Pt2B [P63/mmc], Sc substituting for Pt, 1 in 16 | PET-OMAD-S (machine-learned potential) | substitution energy -1.89 eV